formula; method; result
oxygen on a monolayer of Re on Pt on Au(111) at +2% strain; r2SCAN (VASP, free layers: 2, layers: 4); "O adsorption energy at 1/4 ML -6.04 eV; O adsorption energy from 1/4 to 1/2 ML -2.97 eV; O adsorption energy from 1/2 to 1 ML -3.25 eV; upright O vibration at 1/4 ML 288 cm⁻¹"
P hopping along Si³⁺-O-Ge(for Si³⁺) at a Si(001)/SiO2 interface, model B (across 6: Si-O-Si 137°); PET-MAD (a learned potential); "formation energy relative to the atom in crystalline Si 4.42 eV; energy change in the hop -0.145 eV"
Cu Σ5(310) grain boundary co-doped with one O atom in each of interstitial voids 1 and 2 and one C atom in void 3; LDA (VASP, on a learned potential's structure, mesh ang: 40); "segregation energy per defect -0.982 eV; boundary energy -1.35 J/m²"
Ru (10-11) grain boundary with interstitial C at site 3 and substitutional S at the loose site; PET-MAD (a learned potential); "segregation energy per defect -0.234 eV; boundary energy -0.17 J/m²; excess volume 1.91 Å"